ZrGeTe3Se (#62) was studied in r2SCAN+rVV10, where its hole mass in the lightest direction within the layers equals 0.33 mₑ and its ratio of the heaviest to the lightest hole mass within the layers equals 1.8.
TiGeTe4 (#36) was studied in r2SCAN+rVV10, where its hole mass in the lightest direction within the layers equals 0.39 mₑ and its ratio of the heaviest to the lightest hole mass within the layers equals 2.2.